Computed values

Formula & Case & Functional & Remark & ⁷¹Ga quadrupole coupling constant (C_Q) [MHz] \\
\hline
reduced-density amorphous InGaZnO$_4$ (ρ = 5.53 g cm⁻³) & Ga atom (bonded to 4 O at 1.83 to 1.85 Å), defect-free, melt-quenched sample 4 & r2SCAN with semicore states & such values missed their lab check; a learned potential made the glass & -9.1 \\